{"compound": "ScGaO3", "space_group": "P63/mmc", "system": "+2.4% biaxial strain in the (11-20) plane, other dimensions held", "method": "r2SCAN", "mean nearest-neighbour (NN) spacing [Å]": 1.997, "shortest Ga nearest-neighbour distance [Å]": 1.917, "maximum first-shell bond length around gallium [Å]": 1.995}
{"compound": "Na2SeO", "space_group": "P31m, No. 157", "system": "on the lattice of Na2SO", "method": "PBE", "mean nearest-neighbour (NN) spacing [Å]": 2.094, "average Se-site bond length (first coordination sphere) [Å]": 1.874}
{"compound": "CrTiCN", "space_group": "R3m", "system": "on the lattice of VTiCN", "method": "PBEsol", "mean nearest-neighbour (NN) spacing [Å]": 2.050, "⟨d⟩ from the Cr site to its 6 NNs [Å]": 2.064}
{"compound": "CaVAsO6", "space_group": "Cm, No. 8", "system": "+1% biaxial strain in the (001) plane, other dimensions held", "method": "r2SCAN", "mean nearest-neighbour (NN) spacing [Å]": 1.767, "shortest O nearest-neighbour distance [Å]": 1.625, "maximum first-shell bond length around oxygen [Å]": 1.967}
{"compound": "SrBaHf2O6", "space_group": "P4/mmm", "system": "+1.6% biaxial strain in the (110) plane, other dimensions held", "method": "PBE", "mean nearest-neighbour (NN) spacing [Å]": 2.270, "shortest Ba nearest-neighbour distance [Å]": 2.948, "maximum first-shell bond length around barium [Å]": 3.025}
{"compound": "ordered Zr0.5Ti0.5O2", "space_group": "Cmmm, No. 65", "system": "+1.5% shear strain between [100] and [010]", "method": "PBEsol", "mean nearest-neighbour (NN) spacing [Å]": 1.987, "shortest Ti nearest-neighbour distance [Å]": 1.957, "maximum first-shell bond length around titanium [Å]": 1.993}
{"compound": "PbSrZrSnO6", "space_group": "P4/mmm, No. 123", "system": "on the lattice of BaSrZrSnO6", "method": "PBEsol", "mean nearest-neighbour (NN) spacing [Å]": 2.222, "⟨d⟩ from the Pb site to its 12 NNs [Å]": 2.939}
{"compound": "Y2CoAl8", "space_group": "P4/mmm", "system": "on the lattice of Y2CoGa8", "method": "PBE", "mean nearest-neighbour (NN) spacing [Å]": 2.765, "average Al-site bond length (first coordination sphere) [Å]": 2.916}
{"compound": "cesium strontium fluoride CsSrF3", "space_group": "R-3c, No. 167", "method": "PBEsol", "remark": "doubtful", "mean nearest-neighbour (NN) spacing [Å]": 2.507, "c-axis length [Å]": 16.18}
{"compound": "ordered SnS0.6Se1.4", "space_group": "P3m1, No. 156", "system": "+3% biaxial strain in the (0001) plane, other dimensions held", "method": "r2SCAN+D3(BJ)", "mean nearest-neighbour (NN) spacing [Å]": 2.696, "shortest S nearest-neighbour distance [Å]": 2.643, "maximum first-shell bond length around sulfur [Å]": 2.645}
{"compound": "TiSiO4", "space_group": "C222_1, No. 20", "system": "on the lattice of GeSiO4", "method": "PBE", "mean nearest-neighbour (NN) spacing [Å]": 1.672}
{"compound": "Mg2HfSiO6", "space_group": "R3, No. 146", "system": "+2.4% uniaxial strain along [0001], other dimensions held", "method": "PBE", "mean nearest-neighbour (NN) spacing [Å]": 1.906, "shortest O nearest-neighbour distance [Å]": 1.793, "maximum first-shell bond length around oxygen [Å]": 2.195}
{"compound": "ordered SnS0.5Se1.5", "space_group": "P3m1, No. 156", "system": "on the lattice of Pt2SSe3", "method": "PBE+D3(BJ)", "mean nearest-neighbour (NN) spacing [Å]": 2.605, "⟨d⟩ from the Sn site to its 6 NNs [Å]": 2.613}
{"compound": "sodium silver chloride Na4AgCl5", "space_group": "Immm, No. 71", "system": "-1.5% uniaxial strain along [010], other dimensions held", "method": "PBE", "mean nearest-neighbour (NN) spacing [Å]": 2.789, "shortest Na nearest-neighbour distance [Å]": 2.789, "maximum first-shell bond length around sodium [Å]": 2.849}
{"compound": "iron sulfide FeS", "system": "atomically thin sheet", "method": "PBEsol", "mean nearest-neighbour (NN) spacing [Å]": 2.156, "thickness between the outermost atoms [Å]": 2.442, "unit-cell edge length a [Å]": 3.554, "⟨d⟩ from the S site to its 4 NNs [Å]": 2.156}
{"compound": "hafnium silicide HfSi", "space_group": "Cmmm, No. 65", "system": "on the lattice of TiSi", "method": "LDA", "mean nearest-neighbour (NN) spacing [Å]": 2.600, "⟨d⟩ from the Hf site to its 12 NNs [Å]": 2.699}
{"compound": "ordered NaTa0.5Nb0.5O3", "space_group": "R-3, No. 148", "system": "-3% uniaxial strain along [0001], other dimensions held", "method": "PBE", "mean nearest-neighbour (NN) spacing [Å]": 2.066, "shortest Ta nearest-neighbour distance [Å]": 1.985, "maximum first-shell bond length around tantalum [Å]": 1.985}
{"compound": "niobium carbide Nb6C5", "space_group": "C2/m, No. 12", "system": "on the lattice of Mo6C5", "method": "PBE", "mean nearest-neighbour (NN) spacing [Å]": 2.127, "⟨d⟩ from the Nb site to its 5 NNs [Å]": 2.175}
{"compound": "ordered KIn1.5Ga1.5", "space_group": "R3m, No. 160", "method": "PBEsol", "remark": "doubtful", "mean nearest-neighbour (NN) spacing [Å]": 3.012}
{"compound": "YAl3O6", "space_group": "R3", "system": "+2.4% uniaxial strain along [0001], other dimensions held", "method": "r2SCAN", "mean nearest-neighbour (NN) spacing [Å]": 1.912, "shortest Al nearest-neighbour distance [Å]": 1.858, "maximum first-shell bond length around aluminum [Å]": 2.008}
{"compound": "mercury oxide Hg2O", "space_group": "Pn-3m, No. 224", "system": "on the lattice of Ag2O", "method": "PBE", "mean nearest-neighbour (NN) spacing [Å]": 2.088, "⟨d⟩ from the Hg site to its 2 NNs [Å]": 2.088}
{"compound": "vanadium tantalum selenide VTaSe4", "space_group": "P-6m2, No. 187", "system": "+1.6% biaxial strain in the (0001) plane, other dimensions held", "method": "PBE+D3(BJ)", "mean nearest-neighbour (NN) spacing [Å]": 2.556, "shortest Se nearest-neighbour distance [Å]": 2.516, "maximum first-shell bond length around selenium [Å]": 2.596}
{"compound": "NbPBr", "space_group": "P-6m2, No. 187", "system": "on the lattice of NbPCl", "method": "PBE+D3(BJ)", "mean nearest-neighbour (NN) spacing [Å]": 2.559, "⟨d⟩ from the Br site to its 3 NNs [Å]": 2.618}
{"compound": "delafossite CuInO2", "space_group": "R-3m, No. 166", "system": "+2.25% biaxial strain in the (11-20) plane, other dimensions held", "method": "PBEsol", "mean nearest-neighbour (NN) spacing [Å]": 1.943, "shortest In nearest-neighbour distance [Å]": 2.209, "maximum first-shell bond length around indium [Å]": 2.232}
{"compound": "gallium aluminum nitride GaAl5N6", "space_group": "P3m1, No. 156", "system": "on the lattice of InAl5N6", "method": "PBEsol", "mean nearest-neighbour (NN) spacing [Å]": 1.935, "⟨d⟩ from the Ga site to its 4 NNs [Å]": 1.970}
{"compound": "intermetallic FeGa3", "space_group": "P4_2/mnm, No. 136", "system": "+2.4% biaxial strain in the (001) plane, other dimensions held", "method": "r2SCAN", "mean nearest-neighbour (NN) spacing [Å]": 2.395, "shortest Fe nearest-neighbour distance [Å]": 2.387, "maximum first-shell bond length around iron [Å]": 2.829}
{"compound": "MgRu6As2P2", "space_group": "Amm2, No. 38", "system": "+2% biaxial strain in the (001) plane, other dimensions held", "method": "PBE", "mean nearest-neighbour (NN) spacing [Å]": 2.463, "shortest Mg nearest-neighbour distance [Å]": 2.833, "maximum first-shell bond length around magnesium [Å]": 3.059}
{"compound": "SnS2", "system": "sheet, on the lattice of WS2", "method": "LDA", "mean nearest-neighbour (NN) spacing [Å]": 2.529, "thickness between the outermost atoms [Å]": 3.539, "⟨d⟩ from the Sn site to its 6 NNs [Å]": 2.529}
{"compound": "LiMnAs", "space_group": "P4/nmm", "system": "+1% biaxial strain in the (001) plane, other dimensions held", "method": "PBEsol", "mean nearest-neighbour (NN) spacing [Å]": 2.532, "shortest Mn nearest-neighbour distance [Å]": 2.483, "maximum first-shell bond length around manganese [Å]": 2.483}
{"compound": "tantalum niobium carbide Ta4Nb3C7", "space_group": "R-3m, No. 166", "system": "+3% biaxial strain in the (0001) plane, other dimensions held", "method": "PBEsol", "mean nearest-neighbour (NN) spacing [Å]": 2.257, "shortest C nearest-neighbour distance [Å]": 2.244, "maximum first-shell bond length around carbon [Å]": 2.285}
{"compound": "intermetallic NiCuAl2", "space_group": "P4/mmm, No. 123", "system": "+3.6% biaxial strain in the (001) plane, other dimensions held", "method": "PBEsol", "mean nearest-neighbour (NN) spacing [Å]": 2.556, "shortest Cu nearest-neighbour distance [Å]": 2.612, "maximum first-shell bond length around copper [Å]": 2.612}
{"compound": "HfTiS2Se2", "system": "sheet, +6% biaxial strain in its plane", "method": "PBE", "mean nearest-neighbour (NN) spacing [Å]": 2.558, "thickness between the outermost atoms [Å]": 2.826, "shortest Hf nearest-neighbour distance [Å]": 2.570, "maximum first-shell bond length around hafnium [Å]": 2.721}